Compound & Space group & Case & Theory & Remark & Substitution energy E_sub [eV] \\
\hline
AuCoS2 & P63/mmc & Rh substituting for Co, 1 in 8 & DFT-PBEsol & - & 0.15 \\
monoclinic Sc5AsTe5 & C2/m, monoclinic & Sc-site Lu (Lu_Sc) (site 3 of 3), 1 out of 20 & DFT-PBEsol & - & -0.01 \\
orthorhombic Ba-Mg-Ga compound BaMg2Ga6 & Immm, orthorhombic & Ga-site Zn (Zn_Ga) (3-fold site), 1 out of 24 & PET-OMat-S (machine-learned potential) & - & 0.12 \\
triclinic ZnIn3AsTe4 & P1, triclinic & Zn-site Cd (Cd_Zn), 1 out of 4 & DFT (LDA) & doubtful: it includes the strain energy of another functional's geometry & 0.12 \\
delafossite LaCuO2 & R-3m & V substituting for Cu, 1 in 8 & DFT-PBEsol & - & 0.47 \\
tetragonal yttrium iridium silicide YIrSi3 & I4mm, tetragonal & Si-site Ge (Ge_Si) (5-fold site), 1 out of 15 & rMS-RPBEl & doubtful: it includes the strain energy of another functional's geometry & 0.17 \\
tetragonal silver cadmium tin selenide Ag2CdSnSe4 & I-42m, tetragonal & Se-site Bi (Bi_Se), 1 out of 20 & DFT-PBEsol & - & 1.41 \\
trigonal Mo3SnS6Se2 & P3m1, trigonal & S-site P (P_S) (site 2 of 6), 1 out of 18 & rVV10 & - & 1.43 \\
orthorhombic W-Pd compound W3Pd13 & Amm2, orthorhombic & W-site Hf (Hf_W) (next to 11 Pd and 1 W), 1 out of 6 & DFT-r2SCAN & - & -2.90 \\
CaGe2O5 & P-1 & Re substituting for Ca, 1 in 4 & DFT (LDA) & doubtful: it includes the strain energy of another functional's geometry & 10.37 \\
Cu3Au-type Pt3In & - & Pt-site Cu (Cu_Pt), 1 out of 24 & DFT-HSE06 & - & 0.04 \\
MgZrRh & P4/nmm & Pb substituting for Mg, 1 in 18 & DFT-HSE06 & - & 0.32 \\
rhombohedral niobium molybdenum oxide Nb2Mo2O11 & R-3m, rhombohedral & Mo-site Ta (Ta_Mo), 1 out of 4 & r2SCAN+D3(BJ) & - & 0.07 \\
copper(III) fluoride (CuF3) & - & F-site O (O_F) in a sheet, 1 out of 24 & DFT-HSE06 & - & 2.79 \\
Sn7Ge2Si5 & Imm2 & Bi substituting for Sn (site 6 of 7), 1 in 14 & DFT-r2SCAN & - & 0.88 \\
orthorhombic magnesium tin nitride & - & Sn-site Nb (Nb_Sn), 1 out of 8 & SOGGA11 & - & -2.22 \\